formula & space group & case & functional & remark & result \\
\hline
orthorhombic IrCo intermetallic & Pnma & (100)-oriented surface, 9.1 Å thick layer & DFT-r2SCAN & - & surface formation energy 2.4 J/m2 \\
tetragonal Y₄SbP₂Bi & P4/mmm & - & DFT-r2SCAN & - & DOS within ~0.4 eV of EF 0.092 states/eV per atom; mixing energy relative to Y₄Sb₃Bi and Y₄P₃Bi in the Pm3̄m structure 51.53 meV/atom \\
tetragonal magnesium gallium tin arsenide (MgGa₂SnAs₄) & I4̄2m & - & B1WC & - & theoretical bandgap energy 1.2 eV \\
Sr4Ir2CoPt & Pm & - & TM & - & magnetic moment per atom 0.2 μ_B/atom \\
tetragonal magnesium cadmium zinc sulfide (Mg₂CdZnS₄) & I4̄2m & Cu dopant on a Cd site, sublattice concentration 1/4 & N12 & - & theoretical widest band gap in the vicinity of the Fermi level 2.278 eV; theoretical energy of the lowest unoccupied state relative to the highest occupied state 0.000 eV \\
monoclinic palladium zirconium molybdenum selenide (PdZrMoSe₆) & Cm & two-dimensional (2D) nanosheet, 2L & HSE06+D3(BJ) & doubtful & electron work function 5.8 eV \\
In2Ga4P3As3 & P1 & neutral As-on-In antisite (next to 4 As), 24-atom cell, from the pure elements & DFT-r2SCAN & - & defect formation enthalpy ΔHf 1.9 eV \\
Ge₂PtS₂Te₂ & - & neutral vacancy on the Ge sublattice in a sheet, pure-element reservoirs, 35-atom supercell & r2SCAN+D3(BJ)-ATM & doubtful: it includes the strain energy of another functional's geometry & defect formation enthalpy ΔHf 2.5 eV \\
Cu8Sn & I4/mmm & - & DFT-r2SCAN & - & lattice constant a 7.799 angstrom; lattice parameter c 3.724 angstrom \\
M-type LuTaO4 & C2/c & - & r2SCAN+D3(BJ)-ATM & - & theoretical widest band gap in the vicinity of the Fermi level 4.624 eV; theoretical energy of the lowest unoccupied state relative to the highest occupied state 4.624 eV \\
rhombohedral titanium niobium carbide (TiNbC) & R3m & (112̄0)-oriented surface, 7.7 Å thick layer & DFT-r2SCAN & - & electron work function 3.2 eV \\
tetragonal ZrIr₂In intermetallic & I4/mmm & (100)-oriented surface, 8.6 Å thick layer & DFT-HSE06 & - & DOS within ~0.2 eV of EF 0.361 states/eV per atom \\
tetragonal barium rhodium oxide (Ba₄RhO₆) & I4/mmm & neutral vacancy on the O sublattice (next to 1 Rh), supercell size: 33 atoms & PBEsol+DMFT & - & largest lasting magnetic moment of any d shell in the paramagnetic regime 0.257 μB; largest instantaneous d-shell moment m_inst 1.214 μB \\
Ta5Nb6Pd & Immm & (001) surface, 20.6 Å film & MACE-MPA-0 (machine-learned potential) & - & surface formation energy 2.4 J/m2 \\
cesium bismuth fluoride (CsBi₂F₇) & - & (100)-cut slab, thickness ≈ 7 Å, indices referred to the ordered cell, Br substituted for the outermost F & DFT-r2SCAN & - & theoretical bandgap energy 3.8 eV \\
trigonal palladium platinum nickel germanide (PdPt₂NiGe₂) & P3m1 & (112̄0)-oriented surface, 6.0 Å thick layer & DFT-r2SCAN & - & theoretical bandgap energy 0.0 eV \\